First-principles data

- La$_{3}$Pt$_{2}$Cu$_{2}$Ge$_{4}$ (#71): DFT-r2SCAN plasma energy 3.16 eV, rms electron group velocity at E$_{F}$ 3.52 ×10⁵ m/s, figure of merit ρ$_{0λ}$ 19.1 ×10⁻¹⁶ Ω m², minimum plasma frequency 2.79 eV, maximum plasma energy ħω_p 3.39 eV, ρ × λ (best axis) 16.7 ×10⁻¹⁶ Ω m²